Computed values

At the PET-OMat-S (machine-learned potential) level, an Al dopant on a Cd site in Ba-Cd compound Ba2Cd (I4/mmm) (1 out of 9) shows a ΔE_sub of 0.38 eV.

At the r²SCAN+D3(BJ)+SOC level, a P dopant on a S site (site 6 of 6) in SnNbS3Se (P3m1) (1 out of 18) shows a ΔE_sub of 1.39 eV.